First-principles data

| compound | case | method | remark | log10 of the backward rate constant in s⁻¹ (300 °C, per site at unit coverages) |
|---|---|---|---|---|
| N2* dissociation to 2 N* on NH/Rh(211) at a coverage of 9.4 NH/nm² | surface cell area 1.07 nm² | harmonic transition-state theory on RPBE//rev-vdW-DF2 | the layer rearranges into a higher form than its reference, and a lower one may exist; the barrier may be too high, as the path starts above the reactants' lowest state | 6.8 |
| the reaction Ir(cyclo[C(CH2CH2)CHCHCHCH])(cod)* → Ir(cod)* + cyclo[C(CH2CH2)CHCHCHCH]* on Ir(100) | cod: 1,5-cyclooctadiene | harmonic transition-state theory on r²SCAN+rVV10//rev-vdW-DF2 | the same calculation in rev-vdW-DF2 missed its lab check on barriers; close to its periodic image, so may depend on the cell's size; the barrier may be far too high, as the path may not begin at the reactant's lowest pose; no saddle, as the path falls straight to the products | -2.5 |